Computed values

DFT-r2SCAN run on baddeleyite-type hafnium oxide, S_O-Sr_Hf, q = -2, 3-fold coordinated O site, host O–Hf bond lengths 2.04–2.14 Å (remark: such values missed their lab check, which had only other elements; the frozen core may make Hf's shifts 10 to 20% too large) finished: initial-state ΔBE(Hf 4f) vs. defect-free crystal (single atom at r = 2.7 Å from defect center) = -0.50 eV, initial-state ΔBE(Hf 4f) vs. defect-free crystal (single atom at r = 2.8 Å from defect center) = -0.48 eV, initial-state ΔBE(Hf 4f) vs. defect-free crystal (single atom at r = 4.0 Å from defect center) = -0.31 eV
r²SCAN+rVV10 run on Be-Si co-doped h-BN-like GaN (4.17% Be, 4.17% Si of cation sites), constrained to be planar, fully relaxed, single Ga₄₄Be₂Si₂N₄₈ SQS finished: effective coordination number of Ga = 3.5, mean bond length around Ga = 1.929 Å, effective coordination number of Be = 3.0, mean bond length around Be = 1.728 Å, effective coordination number of Si = 3.5, mean bond length around Si = 1.784 Å